Calculated properties

gaseous FeOCl, name: chlorooxoiron; binary-encounter-Bethe (BEB) theory on Hartree-Fock orbitals with an ωB97M-V threshold (remark: not checked against measurements; its ionization threshold is unsure; a ground state's spin is unsure); total electron ionization cross section at 12 eV 0.0483 Å²; total electron ionization cross section at 15 eV 0.853 Å²
aqueous SiH₂(GeH₃)-GeH₃ + F⁻ reaction (Si–Ge cleavage, SiGe cluster model), 2 further explicit waters, etchant at 1 mol/L, associative path; LC-ωPBE-D3(BJ)/SMD//B3LYP-D4 (remark: this method missed its lab check; the change with temperature is unreliable; ωB97M-V's barriers for Ge and SiGe are far above those from measured etch rates); log10(k_Eyring/s⁻¹) per bond at 80 °C with 1 mol/L etchant -0.5
SiICH₃* on Si-terminated TiSi₂(021) (C49 phase, cell with a < c < b); r2SCAN+rVV10//rev-vdW-DF2 (remark: the same calculation in rev-vdW-DF2 missed its lab check; some starts fell apart, so it may be short-lived); formation energy relative to CH₄(g), SiH₄(g), HI(g) and H₂(g) -1.48 eV
isolated In adatom on Ag(111); DFT-PBEsol (remark: the same calculation in r2SCAN+rVV10 missed its lab check on barriers); minimum activation energy for surface diffusion by hopping 0.042 eV
gaseous Co(MeCp)(chd), name: (1,3-cyclohexadiene)(methylcyclopentadienyl)cobalt; binary-encounter-Bethe (BEB) theory on G0W0 levels//ωB97X-D3(BJ) (remark: not checked against measurements); peak value of the total electron ionisation cross-section Q_ion 35.3 Å²; peak position of the electron-impact ionization cross section 77 eV
AlH(CH₃)₂ + CH₃CH(CH₃)OH → Al(CH₃CH(CH₃)O)(CH₃)₂ + H₂ (protonolysis, gas phase); PW6B95-D3(BJ)//ωB97X-D3(BJ); reaction enthalpy ΔHr (298 K) -133.4 kJ mol⁻¹
dissociative electron attachment to gas-phase NbF₂Cl₃ yielding Cl⁻ and NbF₂Cl₂; CCSD(T)//ωB97X-D3(BJ) (remark: not checked against measurements; some of this molecule's thresholds have a large triples correction); 0 K thermochemical limit for the reaction -0.28 eV
amorphous Hf2Si2O5N2, reaction Hf-O + HBr → Hf-Br + H-O of one molecule with one Hf-O bond, at one 2.24 Å bond picked for a low product, with the attacked Hf bonded to 6 O, and the leaving O to 1 Si and 2 Hf at angles of 98° and 142° to the bond; r2SCAN+rVV10 (remark: a learned potential made the glass; other bonds change too; the molecule splits at another bond first); ZPE correction to the reaction energy (from the gas-phase molecule and pristine glass) 0.12 eV
amorphous InGaZnO4 of low density (5.24 g/cm³), O atom (bonded to 1 In and 2 Ga; 3.73 Å from the defect) at an O vacancy with one H 3.7 Å away (charge -1; as H on metal; the missing O was bonded to 1 In and 2 Zn; the metals nearest to the vacant site are In at 1.7 Å, Zn at 1.8 Å, Zn at 1.9 Å, Zn at 2.5 Å and Zn at 3.2 Å); DFT-r2SCAN (remark: not checked against measurements; a learned potential made the glass; metals trap two of the electrons, and in HSE06 such forms are almost never as stable as charge +1; without the cell's charged background, about 0.2 eV higher per unit of positive charge; with the core hole its sign may differ); O 1s binding energy shift without final-state effects, relative to the O average in the defect-free film -0.09 eV; defect-induced initial-state shift in the O 1s binding energy of the same atom 0.00 eV
pre-reactive complex for the oxidative addition reaction Ni(CO)₃ + PH₃ → NiH(PH₂)(CO)₃ in the gas phase, singlet; ωB97X-V; net Hirshfeld charge on the first reactant moiety -0.16 e
cubic carbon (Fd3̄m, No. 227), interstitial boron, net spin 0 μB at charge +1 and 1 μB at charge 0, in a metastable form at charge +1; DFT-HSE06 (remark: such values missed their lab check); spectral width of the emission at T = 0 K (e⁻ capture, initial q = +1) 0.20 eV; emission FWHM at 0 K for hole capture in charge state 0 0.30 eV
I adatom on Ir(111) precovered with 2.9 PF₃ per nm², 1.03 nm² cell; rev-vdW-DF2 (remark: this method missed its lab check on clean surfaces); adsorption energy (negative values indicate binding) -3.07 eV; adsorption energy penalty vs. the clean surface (positive = weaker binding) 0.05 eV
a single Co adatom on two layers of pseudomorphic Ru on Rh(111); RPBE (remark: not checked against measurements; the added element's arrangement is assumed); minimum activation energy for surface diffusion by hopping 0.255 eV
monoclinic hafnia, substitutional zirconium on the hafnium site neighboring substitutional titanium on the hafnium site, charge 0; DFT-r2SCAN; QTAIM charge of a single O atom 0.5 Å away from the defect centre -1.23 e; QTAIM charge of a single O atom 2.3 Å away from the defect centre -1.29 e; QTAIM charge of a single O atom 2.4 Å away from the defect centre -1.32 e; QTAIM charge of a single O atom 2.5 Å away from the defect centre -1.29 e; QTAIM charge of a single Hf atom 2.7 Å away from the defect centre 2.65 e; QTAIM charge of a single O atom 2.8 Å away from the defect centre -1.22 e
Zn/1T-PtSe₂ monolayer (single adatom); HSE06+D3(BJ)//r2SCAN+rVV10 (remark: the same calculation in r2SCAN+rVV10 missed its lab check on metal adatoms); ΔE_ads from the free atom (negative = exothermic) -0.334 eV
gaseous CH2Br, name: bromomethyl radical; binary-encounter-Bethe (BEB) theory on G0W0 levels//ωB97X-D3(BJ) (remark: not checked against measurements); total electron ionization cross section at 70 eV 7.14 Å²; total electron ionization cross section at 100 eV 6.74 Å²; total electron ionization cross section at 200 eV 5.11 Å²; total electron ionization cross section at 500 eV 2.89 Å²; total electron ionization cross section at 1000 eV 1.73 Å²
amorphous AlOF (a-AlOF), ligand transfer F* + CCl4 → Cl* + CFCl3, which hands Cl to a top Al atom (originally bonded to 4 F and 2 O), 1.39 nm² cell; r2SCAN+rVV10 (remark: not checked against measurements; one site of one small amorphous model; the starting site has a lower form); adsorption energy of the reactant in the initial state, negative when bound -0.56 eV; reaction energy at infinite separation of both reactants and products 0.07 eV; reaction energy before product desorption, relative to the separated reactants 0.50 eV
the reaction Ni(Me-amd)* → Ni* + Me-amd* on Si-terminated NiSi2(111) precovered with 15.6 Si per nm², 1.15 nm² cell, Me-amd: N,N'-dimethylacetamidinate; rev-vdW-DF2 (remark: the surface itself rearranges; the layer rearranges into a lower form than its reference); stretched Ni-N bond length in the TS geometry (bond breaking) 2.68 Å; TS imaginary mode frequency with a frozen slab (absolute value) 90 1/cm; net Bader charge on the adsorbate in the activated complex -0.94 e; change in forward activation energy on including zero-point energy -0.03 eV
amorphous In-Ga-O with In:Ga = 1:5, O atom (bonded to 3 Ga; 1.93 Å from the defect) at an O vacancy (charge 0; the missing O was bonded to 2 In and 2 Ga; nearest metals Ga at 1.0 Å, Ga at 2.2 Å, In at 2.2 Å, In at 2.8 Å and Ga at 3.2 Å); DFT-r2SCAN (remark: such values missed their lab check; a learned potential made the glass); ¹⁷O QCC (C_Q) 5.77 MHz; electric-field-gradient (EFG) asymmetry η 0.41
silicon-I, interstitial carbon neighboring a substitutional aluminum impurity, net spin 0 μB at charge +1 and 1 μB at charge 0, in a metastable form at charge 0; HISS (remark: it has rearranged away from the named sites; the same atoms are lower as another defect; this method missed its lab check); (+/0) charge transition level above the VBM 0.78 eV; (+/0) charge transition level below the CBM 0.64 eV
alpha-gallium nitride, substitutional sulfur on the nitrogen site neighboring substitutional calcium on the gallium site, charge +1, spin 1/2, about Cs symmetry, nucleus: S with 3 Ga at 2.23 to 2.24 Å and 1 Ca at 2.53 Å, part of the defect, 3.55 Å from the atom with the most spin; DD-PBE0 on HSE06 geometries; CQ(³³S) 11.0 MHz; N↑ − N↓ in the atom's Voronoi cell 0.004 electrons
SiHF* dissociation to SiH* + F* over Si-terminated HfSi(210) (lattice constants b < c < a); optB88-vdW//rev-vdW-DF2 (remark: the same calculation in rev-vdW-DF2 missed its lab check); activation energy from the adsorbed reactant 0.14 eV
orthorhombic silicon carbodiimide nitride (Aea2, No. 41), substitutional magnesium on the carbon site; DFT-r2SCAN (remark: this charge state isn't settled); shortest Mg–N separation, defect charge +3 2.11 Å; displacement of Mg from the lattice site in charge state +3 2.85 Å; shortest Mg–N separation, defect charge +2 2.12 Å; displacement of Mg from the lattice site in charge state +2 2.77 Å; shortest Mg–N separation, defect charge +1 2.10 Å; displacement of Mg from the lattice site in charge state +1 2.46 Å
bixbyite indium(III) oxide, substitutional osmium on the indium site, charge +3, spin 1, on the In site with 6 O at a mean 2.19 Å, about C2 symmetry, nucleus: In with 6 O at 2.10 to 2.38 Å, 3.92 Å from the atom with the most spin, mean of 2 alike; r2SCAN on HSE06 geometries (remark: the isotropic part lacks core polarization); ¹¹⁵In isotropic hyperfine constant 6.19 MHz; axial hyperfine parameter b for indium-115 (with A∥ = a + 2b) 0.45 MHz